DFT results

1. amorphous Ga-Zn oxide (Ga:Zn = 1:2), Zn atom (bonded to 4 O; 3.37 Å from the defect) at an O vacancy (charge 0; the missing O was bonded to 1 Ga and 3 Zn; nearest metals Zn at 1.4 Å, Ga at 1.7 Å, Zn at 1.9 Å, Zn at 2.4 Å and Zn at 3.4 Å): DFT-r2SCAN (remark: not checked against measurements; a learned potential made the glass; with the core hole its sign may differ) initial-state ΔBE(Zn 1s) vs. the Zn mean in the defect-free film -0.04 eV, initial-state chemical shift of the Zn 1s XPS binding energy from the same atom's defect-free value 0.08 eV
2. W (space group Im-3m), ordered alloy with Hf on 1 of 16 W sites, neutral W15Hf cell of symmetry Pm-3m, in tension along [100], other stresses relaxed: DFT-r2SCAN d(W–W) (most elongated W–W bond, tensile strain ε = 0%) 3.214 Å, d(W–W) (most elongated W–W bond, tensile strain ε = 1%) 3.249 Å, d(W–W) (most elongated W–W bond, tensile strain ε = 2.5%) 3.301 Å, d(W–W) (most elongated W–W bond, tensile strain ε = 5%) 3.388 Å, d(W–W) (most elongated W–W bond, tensile strain ε = 7.5%) 3.477 Å, d(W–W) (most elongated W–W bond, tensile strain ε = 10%) 3.568 Å
3. 4-layer GaS stack in AbbA BccB CaaC AbbA stacking order, registry given bottom first, anions in caps: optB86b-vdW (remark: not checked against measurements; this method probably binds layers somewhat too strongly) interlayer binding energy per unit area per interface 19.26 meV/Å²
4. amorphous In-Ga-O with In:Ga = 1:1, In atom (bonded to 4 O; to 5 O without the defect; 3.70 Å from the defect) at an O vacancy (charge 0; the missing O was bonded to 1 In and 2 Ga; nearest metals In at 1.3 Å, Ga at 1.6 Å, In at 3.5 Å, Ga at 3.5 Å and Ga at 3.5 Å): DFT-r2SCAN (remark: not checked against measurements; a learned potential made the glass; includes a lasting rearrangement of the glass; with the core hole its sign may differ) initial-state ΔBE(In 1s) vs. the In mean in the defect-free film 0.56 eV, initial-state chemical shift of the In 1s XPS binding energy from the same atom's defect-free value 0.05 eV
5. Ti diffusion along the Σ11 (113)[1-10] symmetric tilt grain boundary in bcc Mo: DFT-r2SCAN (remark: this method missed its lab check) total activation energy for diffusion along [1-10] 2.68 eV, total activation energy for diffusion along [33-2] 2.93 eV, minimum activation energy over directions, referenced to bulk diffusion -1.88 eV, E_a,gb(min) − E_a,bulk + ΔE_seg -2.16 eV
6. reactant complex for gas-phase oxidative addition of Si2H6 to IrCl3 to give Ir(SiH3)2Cl3, total spin 1: PBE0-D3(BJ)//ωB97X-D3(BJ) (remark: not checked against measurements; strong spin-orbit coupling is left out) enthalpy minus the summed enthalpies of the isolated reactants, all at 298 K -138.5 kJ/mol
7. o-hafnium(IV) oxide (space group Pca21, No. 29), W_Hf, charge -3, spin 1/2, about C1 symmetry, nucleus: Hf with 7 O at 2.04 to 2.51 Å, 2.94 Å from the atom with the most spin: PBEsol on HSE06 geometries (remark: hardly checked against measurements for such a metal; the electron may be partly the host's own; the isotropic part lacks core polarization) A_iso(¹⁷⁷Hf) -6.36 MHz, ¹⁷⁷Hf dipolar HFC A_dip (A∥ = A_iso + 2A_dip) 0.84 MHz
8. interstitially incorporated Mg in amorphous Ru70Ta30, atom relaxed after insertion at the largest voids, unweighted mean over sites: DFT-r2SCAN (remark: a learned potential made the glass) Bader charge of Mg at rest 1.57 e, atoms-in-molecules (AIM) volume of Mg at its stable site 5.0 Å^3, on-site magnetic moment of magnesium in its relaxed configuration 0 μB, nearest-neighbour distance from Mg at its equilibrium position 2.52 Å
9. diamond-cubic germanium (space group Fd-3m, No. 227), Au_Ge, most stable configuration of each charge state: DFT-HSE06 (remark: the spin is unsure) charge-state +1 relaxation volume, Fermi level pinned to the valence band edge 3.8 Å^3, relaxation volume of the defect with charge +1, electron chemical potential at the CBM 11.9 Å^3, lower bound over defect orientations of the formation energy change per unit tensile biaxial strain in the (001) plane, charge +1, Fermi level at VBM -93 meV/%, largest (most positive) strain derivative of the formation energy among defect orientations, (001) biaxial tension, charge state +1, Fermi level at the valence band maximum 119 meV/%, dE_f/dε for uniaxial stress ∥ [110] (ε > 0 in tension, q = +1, E_F = E_VBM, min. over orientations) -46 meV/%, formation energy change per unit tensile strain under [110] uniaxial stress, highest value over orientations, q = +1, E_F at the valence band maximum 58 meV/%
10. amorphous GeO2, one He atom, at one cell's bottleneck, in a ring of 6 Ge and 6 O atoms, centred 2.1 Å from the nearest atom of the undisturbed glass, closest contact He to O 2.43 Å: r2SCAN+rVV10 (remark: a learned potential made the glass) site-to-site jump distance across the barrier 6.4 Å, maximum net host-atom displacement Δr_max for the jump 0.1 Å, hopping barrier for that one jump from its shallower minimum, using coarser settings 0.16 eV, activation energy for that single hop out of the deeper well (coarser computational settings) 0.21 eV
11. Zn-Si co-doped h-BN-like AlN (16.7% Zn, 16.7% Si of cation sites), constrained to be planar, in-plane cell vectors of the wurtzite phase's (0001) plane scaled by +2% biaxial strain, one special quasi-random Al32Zn8Si8N48 cell: DFT-PBEsol (remark: not checked against measurements) total energy difference with respect to the wurtzite-phase film 343.3 meV per formula unit
12. a-InGaZnO4 with OH (reconstructed), recoil ejection of H from the surface, one trajectory with 6.049 eV imparted along the outward normal to the topmost atom, H, held to the surface by 1 H-O bond, 1.16 nm² surface cell at 0 K: r2SCAN molecular dynamics (remark: a learned potential made the glass) peak magnitude of the restoring force acting on the H recoil 5.28 eV/Å, H height change z − z_0 at the peak restoring force 0.62 Å, exit angle relative to the surface normal as the hydrogen breaks free 65 deg, E_kin,∥(H) on clearing the surface 0.64 eV, E_kin of the slab at the instant the ejected H clears the surface 0.07 eV, maximum slab-atom displacement d_max as the H clears the surface 0.22 Å
13. the gas-phase protolysis Al(CH3)2Cl + PH3 → Al(CH3)2(PH2) + HCl: ωB97X-D3(BJ) entropy of reaction at 298 K and 1 bar 4.8 J/(mol K), zero-point energy correction to the reaction enthalpy -4.3 kJ/mol
14. SiO2(101) (α-cristobalite, 4.9 single silanols/nm²), band of the O-H stretch of weakly hydrogen-bonded OH bonded to Si (the higher in wavenumber of 2 such; 2 modes per cell) at the reacting site before the step O-HfCl3* + glycol → O-HfCl2(OCH2CH2OH)* + HCl (earlier: HfCl4 binds at O-H and loses Cl as HCl), slab model with a cell area of 1.6 nm²: DFT-PBEsol (remark: not checked against measurements; rough, from few k-points) infrared band strength per cell, summed over the two in-plane axes 640 km/mol
15. β-trisilicon tetranitride, C_Si, total spin moment of 0 μB in the -2 charge state and 1 μB in the -3 charge state: DD-r2SCAN (remark: one charge is never the lowest (negative U); such values missed their lab check) vertical optical ionization energy, electron to the conduction band, initial charge state -3 2.95 eV, vertical optical emission energy, defect to valence band, charge -3 before capture 4.00 eV
16. 4H-SiC (space group P63mc), As on Si's site next to interstitial H, on the quasi-cubic site of Si, net spin 1 μB at charge +1 and 0 μB at charge 0, in a metastable form at charge 0: DD-r2SCAN (remark: one charge is never the lowest (negative U); such values missed their lab check) Franck–Condon relaxation energy in charge state +1 after a vertical transition from charge state 0 0.62 eV, Huang–Rhys factor on the q = +1 potential energy surface, starting from the q = 0 structure 12, effective phonon energy at charge +1, +1/0 configuration coordinate 48 meV, Franck–Condon relaxation energy in charge state 0 after a vertical transition from charge state +1 0.63 eV, Huang–Rhys factor on the q = 0 potential energy surface, starting from the q = +1 structure 11, effective phonon energy at charge 0, +1/0 configuration coordinate 50 meV
17. reaction Ru(hfac)2(CO)2* → Ru(CF3C(O)CC(CF3)O)(hfac)(CO)2* + H* on Ru(0001) precovered with 5.0 H per nm², 1.59 nm² cell, hfac: hexafluoroacetylacetonate: harmonic transition-state theory on rev-vdW-DF2 (remark: this method missed its lab check on clean surfaces' barriers; the search may have missed a lower arrangement of the layer; may be too fast, as any rise to the separated fragments isn't counted) log10(k_1/s⁻¹), forward step, T = 200 °C 5.6, log10(k_1/s⁻¹), forward step, T = 300 °C 7.0, log10(k_1/s⁻¹), forward step, T = 400 °C 8.0
18. Ti substituting for Si at the coincidence interface of Si-terminated NiSi2(111) with O-terminated α-quartz SiO2(0001), one solute atom per 0.88 nm², matched at 7:4 surface cells, rotated by 19.1°, SiO2 strained by 2.4% and 2.4%: RPBE (remark: the same calculation in r2SCAN missed its lab check; an idealized interface, with no sites tried inside the SiO2; the partner has distorted; the conductor would break within itself first; the bare oxygen-rich face may have a lower form) Rice-Wang strengthening energy per solute atom (positive = strengthening, negative = embrittling), solute remaining on the NiSi2 surface -0.07 eV
19. second intermediate in the aqueous cleavage of the Si-N bond of SiF3-NHSi(OH)3 (a cluster model of silicon nitride) by water, 3 further explicit waters, in pure water, associative path; at this point: adduct: B3LYP-D4/C-PCM distance between the central Si and the leaving N 1.726 Å, silicon–oxygen distance in the new bond 1.698 Å, ∠(new ligand–central atom–leaving group) 123 deg
20. amorphous In-Ga-O with In:Ga = 2:1, In atom (neighbours O at 2.14, 2.14, 2.19, 2.20 and 2.39 Å; H at 1.78 Å; nearest metal In at 2.97 Å; 1.78 Å from the defect) at interstitial H (charge -1; as H on metal; nearest metals In at 1.8 Å, In at 1.9 Å, In at 2.9 Å, In at 3.0 Å and Ga at 3.7 Å): r2SCAN ΔSCF (remark: not checked against measurements; a learned potential made the glass; usually not the lowest form at this charge; without the cell's charged background, about 0.2 eV higher per unit of positive charge) In 3d XPS binding energy shift vs. the mean over In atoms in the defect-free film -0.34 eV
21. the gas-phase ligand exchange GeCl4 + SiF4 → GeCl3F + SiClF3: ωB97X-D3(BJ) entropy of reaction at 298 K and 1 bar 24.6 J/(mol K), zero-point energy correction to the reaction enthalpy -0.9 kJ/mol
22. amorphous In-Zn-O with In:Zn = 5:1, O atom (bonded to 3 In and 1 Zn; 3.05 Å from the defect) at interstitial H (charge -1; as H on metal; nearest metals In at 1.7 Å, In at 1.8 Å, In at 2.7 Å, Zn at 3.4 Å and Zn at 3.6 Å): DFT-r2SCAN (remark: not checked against measurements; a learned potential made the glass; usually not the lowest form at this charge; without the cell's charged background, about 0.2 eV higher per unit of positive charge; with the core hole its sign may differ) initial-state ΔBE(O 1s) vs. the O mean in the defect-free film -0.04 eV, initial-state chemical shift of the O 1s XPS binding energy from the same atom's defect-free value 0.17 eV
23. diamond cubic Si (space group Fd-3m), Sb on Si's site next to interstitial C, in its lowest form at each charge: DFT-r2SCAN minimum principal component of the elastic dipole tensor, charge state -1, Fermi level at the valence band maximum (positive for expansion) 1.2 eV, P_2 (principal elastic dipole components ordered P_1 ≤ P_2 ≤ P_3, positive = expansive), q = -1, E_F = E_VBM 7.4 eV, largest eigenvalue of the defect force-dipole tensor at charge -1, with the Fermi level at the valence band edge (positive when the defect expands the lattice) 21.1 eV
24. borophosphosilicate glass (BPSG) with 3 B and 2 P atoms per 14 Si atoms (Si28B6P4O75 cell), reaction B-O + H2S → B-SH + H-O of one molecule with one B-O bond, average of 3 typical bonds: rev-vdW-DF2 on r2SCAN+rVV10 geometries (remark: the same calculation in r2SCAN+rVV10 missed its lab check on reaction energies; the glass is a bond-switching model; at some sites the attacked bond doesn't fully break) reaction energy ΔE referenced to the isolated molecule and the bare glass, negative if favorable 0.94 eV
25. amorphous In-Ga-O with In:Ga = 1:2, O atom (bonded to 1 In and 2 Ga; 2.91 Å from the defect) at an O vacancy with one H 3.4 Å away (charge +1; as H on metal; the missing O was bonded to 1 In and 3 Ga; the metals nearest to the vacant site are Ga at 1.8 Å, Ga at 2.0 Å, Ga at 2.2 Å, In at 2.7 Å and Ga at 3.3 Å): DFT-r2SCAN (remark: such values missed their lab check; a learned potential made the glass) ¹⁷O quadrupolar coupling constant C_Q 6.26 MHz, quadrupolar asymmetry parameter η_Q 0.25
26. O interstitial near the amorphous ZrO2/amorphous Al2O3 interface, d = 2.7 Å from interface 1 into a-ZrO2, first shell: 1 Al / 1 O (charge +2), 3 Al (charge -2): DFT-r2SCAN (remark: one site in one model; includes a wider rearrangement of the stack; the defect moves or rebonds away from this site; not converged with the cell's size; its depth differs with its charge; the same calculation in HSE06 missed its lab check) effective correlation energy U_eff at charge state 0 0.98 eV, effective correlation energy U_eff at charge state -1 -0.53 eV
27. hydroxylated α-Al2O3(0001), with 15.3 bridging OH per nm², C atom (in a molecule with no bond to the surface; bonded to H, 2 C and Co; one of 5 alike) of intact adsorbed CoCp(CO)2, coverage 0.73 per nm²: HSE06 ΔSCF on r2SCAN+rVV10 geometries (remark: not checked against measurements) core-level C 1s binding-energy shift (relative to C bonded to H, 2 C and Co in gaseous CoCp(CO)2) -0.90 eV
28. SiH(SiH3)2-H + F⁻ (aqueous Si-H cleavage, Si cluster model), 6 extra explicit H2O, [etchant] = 1 M, associative pathway: LC-ωPBE-D3(BJ)/SMD//B3LYP-D4 (remark: this method missed its lab check; the change with temperature is unreliable) lg(k/s⁻¹) per bond from Eyring theory at 80 °C and c(etchant) = 1 mol/L -4.9
29. Sb-doped 2H-MoS2 (P63/mmc) with 2.08% of S sites substituted (7.7×10²⁰ cm⁻³), layered bulk, neutral dopants in a periodic supercell, undoped r2SCAN+rVV10 lattice parameters, without SOC: r2SCAN on r2SCAN+rVV10 geometries (remark: not checked against measurements) valence band maximum relative to the Fermi level in the undoped crystal with the same hole density and a uniform neutralising background 0.380 eV
30. substitutional Ru on the Sc site at the Al3Sc(111)/Ti(0001) coincidence interface, A = 0.87 nm² per solute, coincidence lattice of 1:4 surface meshes, azimuthal rotation 0°, Ti strained by -1.6% and -1.6%: DFT-r2SCAN (remark: this method missed its lab check; an idealized interface, with no sites tried inside the Ti; the conductor would break within itself first) Rice-Wang strengthening energy per solute atom (positive = strengthening, negative = embrittling), solute remaining on the Al3Sc surface 0.29 eV, change in work of separation per unit area, solute on the Al3Sc fracture surface 0.05 J m⁻²
31. a Ga vacancy near the interface of Al2SiO5 on GaN(0001), 0.8 Å into the GaN from interface 1, the Ga face, (0001), of GaN against Al2SiO5, at a site bonded to 3 N + 1 O: DFT-HSE06 (remark: one site in one model; the defect moves or rebonds away from this site; includes a wider rearrangement of the stack; not converged with the cell's size; this method missed its lab check) effective correlation energy U_eff at charge state +3 1.40 eV, effective correlation energy U_eff at charge state +2 -0.26 eV
32. V2AlC (vanadium aluminium carbide) (space group P63/mmc, No. 194), vacancy-assisted Bi migration, on the Al sublattice, in a pair with one Al vacancy: RPBE on r2SCAN geometries (remark: not checked against measurements; may not be converged with the cell's size) solute–vacancy binding energy (positive = attractive) 0.62 eV